DFT results

HSE06 predicts that the (100) face of NiCaCN (space group P4/nmm) (8.6 Å film) has a calculated energy gap of 0.0 eV.